r2SCAN+U predicts that TiGeMoO6 (space group Cmmm) has a maximum on-site magnetic moment of 1.07 μ_B, a magnetic polarization J of 0.00 T and an energy gain of the FM state over the most stable alternative spin configuration of -82 meV per magnetic atom.
r2SCAN+U gives MnFeIn2O6 (space group P31m) (remark: the magnetic order is undecided) a maximum on-site magnetic moment of 3.91 μ_B, a magnetic polarization J of 0.03 T and an energy gain of the FM state over the most stable alternative spin configuration of -93 meV per magnetic atom.
r2SCAN gives Na12Co5Sn31 (space group C2) (remark: the magnetic order is undecided) a maximum on-site magnetic moment of 1.56 μ_B, a magnetic polarization J of 0.01 T, a magnitude of the spin polarization at the Fermi level of 19 % and an energy gain of the FM state over the most stable alternative spin configuration of -8 meV per magnetic atom.
r2SCAN gives CaMnHf2Se6 (space group P-1) a maximum on-site magnetic moment of 4.17 μ_B, a magnetic polarization J of 0.00 T and an energy gain of the FM state over the most stable alternative spin configuration of -75 meV per magnetic atom.